Simulation summary

r2SCAN+rVV10 predicts that Y5Sb2P (#62) has a calculated band gap of 0.00 eV.

r2SCAN+rVV10 predicts that C13H11BF2N2O (#2) has a hole mass (at 5° from [1−11]) of 2.5 m_e and a hole mass (at 17° from [110]) of 14 m_e.

DFT (r2SCAN) gives ZrPtIn (#190) an absorption of a small sphere in water (400 to 700 nm) of 12 μm²/μm³ and an absorption of a small sphere in water (700 to 1350 nm) of 3.2 μm²/μm³.

DFT (r2SCAN) predicts that Cr2FeGeN (#25) has a calculated band gap of 0.00 eV.

r2SCAN+SOC predicts that LiAgSrCl4 (#74) has a valence spin splitting of 0.00 meV, a valence spin splitting coefficient α of 0.00 eV Å, a conduction spin splitting of 0.00 meV and a conduction spin splitting coefficient α of 0.00 eV Å.

r2SCAN+U predicts that TlVCl2F (#123) has a formation energy of -1.82 eV/atom.

DFT (r2SCAN) predicts that LuMn4Al8 (#139) has a volume of 15.2 Å³/atom.

DFT (r2SCAN) predicts that Pr3Tl5 (#63) has an elastic constant (C44) of 20.4 GPa, an elastic constant (C55) of 26.3 GPa and an elastic constant (C66) of 24.4 GPa.

hybrid DFT (HSE06) predicts that ZrTi2Te6 (#162) has a calculated band gap of 0.00 eV.

DFT (r2SCAN) gives La8RuAl2 (#12) an elastic constant (C46) of 4.5 GPa.

DFT (r2SCAN) predicts that 155Gd Mössbauer spectroscopy of GdNiGeSi (#63) has an isomer shift against a source in SmPd3 (Gd) of 0.61 mm/s, a quadrupole coupling (Gd) of 2.72 mm/s, a field gradient Vzz (Gd) of 6.17 ×10²¹ V/m² and a field gradient's asymmetry (Gd) of 0.66.

DFT (r2SCAN) gives Zr3Pd2Al (P4/mmm) an electrons per atom (filled shells, Zr 4d) of 3.1, a band centre from the Fermi level (filled shells, Zr 4d) of -1.98 eV, an electrons per atom (filled shells, Pd 4d) of 9.2, a band centre from the Fermi level (filled shells, Pd 4d) of -3.64 eV, an electrons per atom (filled shells, Al 3p) of 2.2 and a band centre from the Fermi level (filled shells, Al 3p) of -2.61 eV.